Calculated properties

When Ba<sub>3</sub>ZrTi<sub>2</sub>O<sub>9</sub> (Pmm2, No. 25) is calculated with LDA, the conduction-band effective mass is 0.67 m_e.
When SnGe3Si2N8 (Pm) (+4.5% shear strain between [001] and [010]) is calculated with PBEsol, the conduction-band effective mass is 0.30 m_e.
We ran PBE+D3(BJ) on AlB<sub>3</sub>N<sub>4</sub> (Pmm2, No. 25) (under 1.5 GPa) and found that its conduction-band effective mass is 0.75 m_e.
When ZrGeSi<sub>2</sub>O<sub>8</sub> (Cmm2, No. 35) is calculated with PBEsol, the conduction-band effective mass is 0.49 m_e.
We ran PBEsol on TaNbO5 (P21/m) (at 16 GPa) and found that its conduction-band effective mass is 0.52 m_e.
We ran LDA on AlCl3 (C2/m) and found that its conduction-band effective mass is 1.00 m_e.
We ran PBEsol on rhabdophane-type yttrium phosphate and found that its conduction-band effective mass is 0.64 m_e.
We ran PBEsol on La<sub>2</sub>S<sub>2</sub>Te (I4/mmm, No. 139) (under 6 GPa) (remark: doubtful) and found that its conduction-band effective mass is 0.41 m_e.
We ran PBE on B1 barium sulfide (biaxially strained by +0.5% in the (001) plane) (remark: doubtful) and found that its conduction-band effective mass is 0.45 m_e.
We ran PBEsol on Ge<sub>5</sub>STe<sub>4</sub> (Cm, No. 8) ((001)-plane biaxial strain: +2.4%, cell clamped out of plane) and found that its conduction-band effective mass is 0.21 m_e.
We ran PBEsol on In2GaAlS6 (P-6m2) (at 2 GPa) and found that its conduction-band effective mass is 0.11 m_e.
When InGa<sub>2</sub>AlSb<sub>4</sub> (Cm, No. 8) is calculated with r²SCAN, the conduction-band effective mass is 0.06 m_e.
When Cd<sub>2</sub>HgS<sub>3</sub> (I-4m2, No. 119) is calculated with PBEsol, the conduction-band effective mass is 0.06 m_e.
When GeSi<sub>4</sub> (C2/m, No. 12) (ε = +3% along [010], all other strain components zero) is calculated with PBE, the conduction-band effective mass is 0.31 m_e.
When Mg<sub>2</sub>ZnCdO<sub>4</sub> (P-4m2, No. 115) (-2% uniaxial strain parallel to [110]) is calculated with PBEsol, the conduction-band effective mass is 0.24 m_e.
When In<sub>5</sub>GaAs<sub>2</sub>P<sub>4</sub> (P1, No. 1) is calculated with PBE+D3, the conduction-band effective mass is 0.04 m_e.
We ran vdW-DF-cx on Ba<sub>2</sub>ZrTiO<sub>6</sub> (Pmm2, No. 25) (biaxially strained by +1% in the (010) plane) and found that its conduction-band effective mass is 0.71 m_e.
When Ba<sub>2</sub>CdGe<sub>2</sub>O<sub>7</sub> (P-42<sub>1</sub>m, No. 113) is calculated with AM05, the conduction-band effective mass is 0.37 m_e.
We ran LDA on a sheet of InGa5Te6 (+1.2% biaxial strain in its plane) and found that its conduction-band effective mass is 0.22 m_e.
We ran GLLB-SC on Cd<sub>2</sub>ZnCl<sub>6</sub> (C2/m, No. 12) ((010)-plane biaxial strain: +1.6%, cell clamped out of plane) and found that its conduction-band effective mass is 0.46 m_e.
We ran PBE on SrPbTi<sub>2</sub>O<sub>6</sub> (Fm-3m, No. 225) (remark: doubtful) and found that its conduction-band effective mass is 0.63 m_e.
We ran r²SCAN on YSc<sub>2</sub>Al<sub>3</sub>N<sub>6</sub> (Cm, No. 8) and found that its conduction-band effective mass is 0.39 m_e.
When Na<sub>3</sub>SbSeS<sub>3</sub> (R3m, No. 160) ((0001)-plane biaxial strain: -2.25%, cell clamped out of plane) is calculated with r²SCAN, the conduction-band effective mass is 0.86 m_e.
We ran PBEsol on Ge<sub>3</sub>TiO<sub>8</sub> (P-43m, No. 215) and found that its conduction-band effective mass is 0.44 m_e.
When SnGeSiSe<sub>6</sub> (P2, No. 3) (biaxially strained by -0.8% in the (100) plane) is calculated with PBEsol, the conduction-band effective mass is 0.08 m_e.
We ran LAK on Pb<sub>3</sub>SeO<sub>6</sub> (Cmcm, No. 63) and found that its conduction-band effective mass is 0.62 m_e.
When a sheet of Ge2SeTe (+0.5% biaxial strain in its plane) is calculated with rev-vdW-DF2 (remark: doubtful), the conduction-band effective mass is 0.17 m_e.
We ran PW91 on Na<sub>2</sub>Li<sub>3</sub>F<sub>5</sub> (I4/mmm, No. 139) (biaxially strained by -1.5% in the (001) plane) and found that its conduction-band effective mass is 0.81 m_e.
We ran GLLB-SC on sodium antimonate (R-3, No. 148) (constrained to the NaBiO<sub>3</sub> lattice) and found that its conduction-band effective mass is 0.49 m_e.
We ran LDA on Sr<sub>2</sub>HfZrO<sub>6</sub> (I4/m, No. 87) (biaxially strained by -0.8% in the (001) plane) and found that its conduction-band effective mass is 0.66 m_e.
When LaYAl<sub>2</sub>O<sub>6</sub> (R32, No. 155) is calculated with optB86b-vdW, the conduction-band effective mass is 1.32 m_e.
We ran PBEsol on Al<sub>5</sub>PAs<sub>4</sub> (R3m, No. 160) ((0001)-plane biaxial strain: +1%, cell clamped out of plane) and found that its conduction-band effective mass is 0.32 m_e.